Mg2Sb2SeS3I2 (Cm, no. 8) was studied in vdW-DF, where its energy of mixing from MgSbSe2I and MgSbS2I in the C2/m structure equals 1.171 meV/atom.